Q: What does r2SCAN+rVV10 on r2SCAN geometries give for an extra Rh atom in amorphous AlN (charge +1, Fermi level at mid-gap, mean over cells' lowest sites) (remark: not checked against measurements; a learned potential made the glass; the glass settled further in some cells)?
A: The solution energy referenced to bulk Rh is 2.02 eV and the solution energy with a gas-phase Rh atom as reference is -3.77 eV.

Q: What does r2SCAN+rVV10 on r2SCAN geometries give for Mo interstitial in a-Zn2SiO4 (charge +3, Fermi level at mid-gap, mean over cells' lowest sites) (remark: not checked against measurements; a learned potential made the glass)?
A: The solution energy referenced to bulk Mo is -0.50 eV.

Task: estimate the RPBE on r2SCAN geometries result for a lanthanum substitutional on silicon (LaSi) in NbSi2 (No. 180) (rich limits set by the pure elements or spontaneous vacancies, ignoring other compounds) (remark: not checked against measurements).
Answer: La impurity formation energy in the Nb-rich limit, referenced to bulk La 3.50 eV and La impurity formation energy in the Si-rich limit, referenced to bulk La 4.29 eV

Task: estimate the RPBE on r2SCAN geometries result for an extra Au atom in amorphous Ti35Al15N50 (relaxed from the largest voids, mean over sites) (remark: not checked against measurements; a learned potential made the glass; the glass settled further at some sites).
Answer: solution energy referenced to bulk Au 1.01 eV

Task: estimate the DFT (r2SCAN) result for a beryllium substitutional on titanium (BeTi) in Ti3SiC2 (No. 194) (the lowest of the inequivalent sites) (remark: not checked against measurements).
Answer: heat of solution of beryllium (references: bulk Be and bulk Ti) 3.03 eV

Task: estimate the RPBE on r2SCAN geometries result for the magnesium interstitial (Mg_{i}) in Mo2N (No. 141) (remark: not checked against measurements; the host's order may not be its lowest; the perfect host can distort, which makes this less sure).
Answer: solution energy of Mg relative to bulk Mg 5.43 eV

Task: estimate the DFT (r2SCAN) result for a vanadium substitutional on hafnium in HfN (No. 225) (rich limits set by the pure elements or spontaneous vacancies, ignoring other compounds) (remark: not checked against measurements).
Answer: V impurity formation energy in the Hf-rich limit, referenced to bulk V 0.60 eV and V impurity formation energy in the N-rich limit, referenced to bulk V -0.29 eV

Task: estimate the RPBE on r2SCAN geometries result for Cd on Ni's site in NiSi (Pnma) (rich limits set by the pure elements or spontaneous vacancies, ignoring other compounds) (remark: not checked against measurements).
Answer: Cd impurity formation energy in the Ni-rich limit, referenced to bulk Cd 3.46 eV and Cd impurity formation energy in the Si-rich limit, referenced to bulk Cd 2.54 eV

Task: estimate the r2SCAN on rescaled RPBE geometries result for vacancy-trapped sulfur in Co (No. 225) (ferromagnetic, S next to 12 Co, including the vacancy's formation, S taken from S2 gas) (remark: not checked against measurements; this functional tends to overestimate metals' moments).
Answer: solution energy without ZPE correction 0.57 eV

Task: estimate the DFT (r2SCAN) result for Ti interstitial in a-Al3O3N (charge +4, Fermi level at mid-gap, mean over cells' lowest sites) (remark: not checked against measurements; a learned potential made the glass).
Answer: solution energy referenced to bulk Ti 0.22 eV and solution energy with a gas-phase Ti atom as reference -4.43 eV

Q: What does PBEsol on rescaled r2SCAN geometries give for the bound Cl–vacancy pair, with the vacancy on the Al site, in TiAlN2 (No. 141) (Cl next to 6 N and 3 Ti and 1 Al, one Ti atom moved from its own site to a site of Al, including the vacancy's formation, Cl taken from Cl2 gas, removed Al referred to the pure element) (remark: not checked against measurements)?
A: The solution energy without ZPE correction is 6.86 eV and the ΔE_sol (with r2SCAN ZPE correction) is 6.91 eV.

Task: estimate the RPBE on r2SCAN geometries result for the niobium interstitial (Nb_{i}) in WSi2 (No. 139) (remark: not checked against measurements; may not be converged with the cell's size; it pushes an atom of W off its site).
Answer: solution energy of Nb relative to bulk Nb 7.24 eV

Q: What does DFT (r2SCAN) give for an extra iridium atom in phosphosilicate glass with a 1:8 P-to-Si ratio (charge -1, Fermi level at mid-gap, mean over cells' lowest sites) (remark: not checked against measurements; the glass is a bond-switching model)?
A: The solution energy referenced to bulk Ir is 5.28 eV and the solution energy with a gas-phase Ir atom as reference is -1.83 eV.

Task: estimate the RPBE on rescaled r2SCAN geometries result for S trapped at a vacancy of O in RuO2 (P42/mnm) (S next to 3 Ru and 1 O, including the vacancy's formation, S taken from S2 gas, removed O referred to the pure element) (remark: not checked against measurements; run without spin, though r2SCAN would give the crystal moments).
Answer: solution energy without ZPE correction 2.06 eV and ΔE_sol (with r2SCAN ZPE correction) 2.12 eV

Q: What does RPBE on r2SCAN geometries give for a rhenium substitutional on silicon (ReSi) in Mo3Si (No. 223) (remark: not checked against measurements)?
A: The heat of solution of rhenium (references: bulk Re and bulk Si) is 1.85 eV.

Task: estimate the PBEsol on r2SCAN geometries result for a magnesium substitutional on gold (MgAu) in AuAl2 (No. 225) (remark: not checked against measurements).
Answer: heat of solution of magnesium (references: bulk Mg and bulk Au) 3.08 eV